First-principles data

Pt<sub>4</sub>Ge<sub>2</sub>As<sub>3</sub>Se<sub>3</sub> in No. 4
functional: DFT (r2SCAN)
ΔH<sub>f</sub>: -0.56 eV/atom

CsLiCa2Re2O10 in Cmcm
functional: DFT (r2SCAN)
ΔH<sub>f</sub>: -2.33 eV/atom

Dy2CF2 in P4/nmm
functional: r2SCAN+rVV10
ΔH<sub>f</sub>: -2.62 eV/atom

CsSr5N10 in Cmme
functional: r2SCAN+rVV10
ΔH<sub>f</sub>: -0.66 eV/atom

Ca<sub>3</sub>Ag<sub>8</sub>BeV<sub>16</sub>O<sub>48</sub> in No. 1
functional: r2SCANh
ΔH<sub>f</sub>: -2.28 eV/atom

Zr7Te12 in P3m1
functional: DFT (r2SCAN)
ΔH<sub>f</sub>: -1.04 eV/atom

Ce<sub>2</sub>Y<sub>2</sub>FeCo<sub>3</sub>Si<sub>4</sub> in No. 35
functional: DFT (r2SCAN)
ΔH<sub>f</sub>: -0.63 eV/atom

CuVO2 in C2/m
functional: r2SCAN+U
ΔH<sub>f</sub>: -1.80 eV/atom

Rh<sub>3</sub>Pt<sub>4</sub>As<sub>8</sub>P<sub>6</sub> in No. 10
functional: DFT (r2SCAN)
ΔH<sub>f</sub>: -0.60 eV/atom

Be24C9N4 in I4/m
functional: DFT (r2SCAN)
ΔH<sub>f</sub>: -0.48 eV/atom

Cs<sub>2</sub>Mg<sub>2</sub>RhSb<sub>3</sub>O<sub>12</sub> in No. 81
functional: DFT (r2SCAN)
ΔH<sub>f</sub>: -1.87 eV/atom

CuCd2GaS4 in I-42m
functional: DFT (r2SCAN)
ΔH<sub>f</sub>: -0.74 eV/atom

Ni2TiSi2O8 in P21/c
functional: r2SCAN+U
ΔH<sub>f</sub>: -2.48 eV/atom

Y<sub>2</sub>Co<sub>3</sub>GaO<sub>8</sub> in No. 2
functional: DFT (r2SCAN)
ΔH<sub>f</sub>: -2.27 eV/atom

ordered BeSe<sub>0.75</sub>S<sub>0.25</sub> in No. 186
functional: hybrid DFT (HSE06)
ΔH<sub>f</sub>: -0.99 eV/atom

Ir<sub>3</sub>Pt<sub>2</sub>Pb<sub>2</sub>Sn<sub>4</sub> in No. 164
functional: DFT (r2SCAN)
ΔH<sub>f</sub>: -0.27 eV/atom

InAlO<sub>3</sub> in No. 194
functional: DFT (r2SCAN)
ΔH<sub>f</sub>: -2.55 eV/atom

KIn<sub>5</sub>Sb<sub>5</sub> in No. 166
functional: r2SCAN+rVV10
ΔH<sub>f</sub>: -0.23 eV/atom

Ti<sub>5</sub>Ta<sub>3</sub>Al<sub>2</sub>B<sub>8</sub>C<sub>2</sub> in No. 194
functional: DFT (r2SCAN)
ΔH<sub>f</sub>: -0.91 eV/atom

Cs<sub>2</sub>Cu<sub>2</sub>TiSnO<sub>6</sub> in No. 13
functional: r2SCAN+rVV10
ΔH<sub>f</sub>: -1.85 eV/atom

tetragonal magnesium orthotitanate
functional: r2SCAN+U
ΔH<sub>f</sub>: -3.19 eV/atom
measured: Mg2TiO4 (Fd-3m): formation enthalpy = -2164 kJ/mol, or -3.2046 eV/atom (298 K)

AlHfBO<sub>5</sub> in No. 15
functional: DFT (r2SCAN)
ΔH<sub>f</sub>: -3.18 eV/atom

pyrophanite (MnTiO3) in R-3
functional: r2SCAN+U
ΔH<sub>f</sub>: -2.84 eV/atom
measured: formation enthalpy = -1358.5 kJ/mol (298 K)

Cs<sub>2</sub>GeSe<sub>3</sub> in No. 12
functional: hybrid DFT (HSE06)
ΔH<sub>f</sub>: -1.01 eV/atom

aluminum monotelluride (AlTe) in No. 12
functional: r2SCAN+rVV10
ΔH<sub>f</sub>: -0.44 eV/atom

Al2Si2O7 in P21/c
functional: DFT (r2SCAN)
ΔH<sub>f</sub>: -3.10 eV/atom
measured: Al2Si2O7 (phase not stated): formation enthalpy = -767.5 kcal/mol, or -3.026 eV/atom (298 K)

In<sub>8</sub>Ga<sub>16</sub>AsN<sub>23</sub> in No. 6
functional: hybrid DFT (HSE06)
ΔH<sub>f</sub>: -0.29 eV/atom

B3As2P in Imm2
functional: DFT (r2SCAN)
ΔH<sub>f</sub>: -0.22 eV/atom

aluminum antimonide (AlSb) in No. 223
functional: r2SCAN+rVV10
ΔH<sub>f</sub>: -0.01 eV/atom
measured: AlSb (F-43m): formation enthalpy = -50.2 kJ/mol

TiNbAl<sub>2</sub> in No. 38
functional: DFT (r2SCAN)
ΔH<sub>f</sub>: -0.36 eV/atom

Ca<sub>2</sub>Zr<sub>3</sub>Ge<sub>4</sub> in No. 92
functional: DFT (PBEsol)
ΔH<sub>f</sub>: -0.78 eV/atom

Al<sub>2</sub>Si<sub>8</sub>C<sub>7</sub>N<sub>3</sub> in No. 115
functional: DFT (r2SCAN)
ΔH<sub>f</sub>: -0.56 eV/atom